TlScS$_{2}$ (space group P6$_{3}$/mmc) | PBEsol (remark: without LO-TO splitting) | ω$_{max}$(Γ) 360 cm-1
PtRb$_{2}$F$_{6}$ (space group P$\bar{3}$m1), under +0.75% shear between [11$\bar{2}$0] and [1$\bar{1}$00] | r²SCAN (remark: without LO-TO splitting) | ω$_{max}$(Γ) 586 cm-1